SiO<sub>2</sub>(101) surface (α-cristobalite) bearing 4.9 OH/nm² as single silanols, reaction O-H* + MoCl5 → O-MoCl4* + HCl (first ligand exchange), slab model with a 1.63 nm² lateral cell / transition-state theory on HSE06-D3(BJ)//r2SCAN+rVV10 with a ωB97M-V cluster correction (remark: r2SCAN+rVV10 missed its lab check on barriers) / log10 of the rate constant of crossing the barrier in s⁻¹ (from the adsorbed state, 400 °C) 8.2
Si(110), with one H on each top Si atom, etch step (*Si)(*SiH)2Si(OH) + H2O(g) + NH3(g) → (*Si)(*SiH)Si(OH)2 + *SiH2 + NH3(g) (H2O breaking the Si-Si chain bond, with NH3 as the proton's relay), 1.25 nm² cell / transition-state theory on HSE06-D3(BJ)//r2SCAN+rVV10 (remark: r2SCAN+rVV10 missed its lab check on barriers) / log10 of the rate constant of crossing the barrier in s⁻¹ (from the adsorbed state, 25 °C) -28.8 / log10 of the rate constant of crossing the barrier in s⁻¹ (from the adsorbed state, 250 °C) -11.8 / log10 of the rate constant of crossing the barrier in s⁻¹ (from the adsorbed state, 600 °C) -2.8
bare silicon (001) wafer surface, 2×1 reconstructed, reaction SiH2Cl2(g) → SiHCl2* + H* (dissociative adsorption) at neighbouring atoms of two dimers in one row (bare Ge and bare Ge), slab model with a 2.36 nm² lateral cell / transition-state theory on HSE06-D3(BJ)//r2SCAN+rVV10 (remark: r2SCAN+rVV10 missed its lab check on barriers; a state with two lone dangling bonds may have a lower, spin-polarized form) / log10 of the rate constant of crossing the barrier in s⁻¹ (from the adsorbed state, 800 °C) 9.5 / log10 of the rate constant of crossing the barrier in s⁻¹ (from the adsorbed state, 1000 °C) 9.8